Calculated properties

TiNbAlC (space group P-6m2, No. 187) by r2SCAN meta-GGA → density of states within about 0.4 eV of the Fermi level 0.345 states/eV per atom, energy relative to the P-3m1 order with 0% unlike pairs 3.031 meV/atom
SiCP2 (space group P2/m) by DFT (PBEsol) → density of states within about 0.4 eV of the Fermi level 0.208 states/eV per atom, energy relative to the Pmn21 order -32.25 meV/atom
Cu2CdSnTe4 (space group Aem2, No. 39) by HSE06 hybrid DFT → density of states within about 0.4 eV of the Fermi level 0.122 states/eV per atom
MnZn7 (space group R-3m, No. 166) by DFT-LDA → density of states within about 0.4 eV of the Fermi level 0.333 states/eV per atom, largest spin moment on one atom 2.455 μB
CoAg6Al (space group P4/mmm, No. 123), ε_biax = +2.25% in the (001) plane by DFT (PBEsol) → density of states within about 0.4 eV of the Fermi level 0.614 states/eV per atom, largest spin moment on one atom 1.669 μB, energy relative to the unstrained cell 4.928 meV/atom, mean in-plane stress, positive in tension 2.004 GPa
Ba2Cu2BiAs (space group P-6m2), at 0.5 GPa by r2SCAN meta-GGA → density of states within about 0.4 eV of the Fermi level 0.173 states/eV per atom
Mo3RuIrPt (space group Amm2, No. 38), under uniaxial strain of -2.4% in the [001] direction by DFT (PBEsol) → density of states within about 0.4 eV of the Fermi level 0.782 states/eV per atom, uniaxial stress, positive in tension -8.404 GPa
Y2Pt (space group Pnma, No. 62), ε_biax = +2% in the (100) plane, all other strains zero by DFT (PBEsol) → density of states within about 0.4 eV of the Fermi level 0.942 states/eV per atom, energy relative to the unstrained cell 9.403 meV/atom, mean in-plane stress, positive in tension 3.273 GPa
Sn4SbAs2 (space group P1, No. 1) by r2SCAN meta-GGA → density of states within about 0.4 eV of the Fermi level 0.326 states/eV per atom
La2BiTe (space group Cmme, No. 67) by r2SCAN+SOC → density of states within about 0.4 eV of the Fermi level 0.524 states/eV per atom, energy relative to the I41/amd order 1.809 meV/atom
Ca3PtPd8 (space group R-3m, No. 166) by r2SCAN+SOC → density of states within about 0.4 eV of the Fermi level 0.576 states/eV per atom
Co6Pt2SiGe3 (space group P3m1) by DFT (PBEsol) → density of states within about 0.4 eV of the Fermi level 0.952 states/eV per atom, spin polarisation near the Fermi level -15.77 %, largest spin moment on one atom 0.462 μB
TiVNi2Si4 (space group P4/mmm), P4/mmm order with 33% unlike pairs by DFT (PBEsol) → density of states within about 0.4 eV of the Fermi level 0.600 states/eV per atom, spin polarisation near the Fermi level 10.25 %, largest spin moment on one atom 0.634 μB
FePtSe4 (space group P2_1/c, No. 14), in the FeNiSe4 lattice by WC → density of states within about 0.4 eV of the Fermi level 0.653 states/eV per atom
Y6Rh2Al5SnGe4 (space group Amm2) by rev-vdW-DF2 → density of states within about 0.4 eV of the Fermi level 0.367 states/eV per atom
Nb3GeO6 (space group P6_322, No. 182), in the Nb3SnO6 lattice by DFT (PBEsol) → density of states within about 0.4 eV of the Fermi level 0.404 states/eV per atom
USbBi (space group P4/nmm, No. 129), ε_biax = +3.6% in the (001) plane by LDA+SOC → density of states within about 0.4 eV of the Fermi level 1.839 states/eV per atom, largest spin moment on one atom 1.532 μB, largest orbital moment on one atom, in size 2.953 μB
PdNi6Cu3Sn2 (space group P-3m1, No. 164) by DFT (PBEsol) → density of states within about 0.4 eV of the Fermi level 0.725 states/eV per atom
WVS2Te2 (space group P-6m2, No. 187), spin-restricted by rev-vdW-DF2 → density of states within about 0.4 eV of the Fermi level 0.738 states/eV per atom, energy relative to the ferromagnetic start 6.09 meV per V atom
IrGe4 (space group P3_121, No. 152), under uniaxial strain of +2% in the [11-20] direction by DFT (PBEsol) → density of states within about 0.4 eV of the Fermi level 0.248 states/eV per atom, energy relative to the unstrained cell 2.811 meV/atom, uniaxial stress, positive in tension 2.679 GPa
Al4NP2Sb (space group Ima2, No. 46) by r2SCAN meta-GGA → density of states within about 0.4 eV of the Fermi level 0.188 states/eV per atom, energy relative to the Pm order with 46% unlike pairs 6.962 meV/atom
W5SiN6 (space group P3m1) by DFT (PBEsol) → density of states within about 0.4 eV of the Fermi level 0.498 states/eV per atom, shear modulus (Hill average) 82.32 GPa, Young's modulus (Hill average) 227.0 GPa, elastic constant C11 396.4 GPa, elastic constant C12 251.1 GPa, elastic constant C13 233.1 GPa
Sr12Ag2TlIn (space group Cmmm, No. 65) by HSE06 hybrid DFT → density of states within about 0.4 eV of the Fermi level 0.696 states/eV per atom
BaAg2 (space group Imma, No. 74), in the BaZn2 lattice by WC → density of states within about 0.4 eV of the Fermi level 0.456 states/eV per atom